WO2F4³⁻ (aq) (octahedral, spin multiplicity 2) was studied in ωB97M-V/SMD//B3LYP-D4 with 12 explicit outer waters, where its total outer-water charge (IAO) equals -0.79 e. the reaction H2O* → OH* + H* on Mo(321) precovered with 1.2 PhEt per nm² (1.67 nm² cell, PhEt: ethylbenzene) was studied in optB88-vdW//rev-vdW-DF2 (remark: the same calculation in rev-vdW-DF2 missed its lab check on clean surfaces' barriers; the clean surface's cell may differ in width), where its change in transition-state energy from the clean surface, with both energies relative to the gas equals 0.06 eV. Within rev-vdW-DF2, the reaction HfH(Cp)* → Hf(Cp)* + H* on Hf/N-terminated HfN(100) (remark: this method puts whole depositions too far uphill) is found to have an energy change of the surface reaction, each species adsorbed on its own of 0.88 eV. Within RPBE//rev-vdW-DF2, cyclo[CH2CH2CH2CH2CH2CH2CH2CH2]* dissociating to cyclo[CH2CH2CH2CH2CH2CH2CH2CH]* + H* on the θ-phase CuAl2(101) surface with Al/Cu termination is found to have an ETS relative to the gas-phase reactant of 2.15 eV.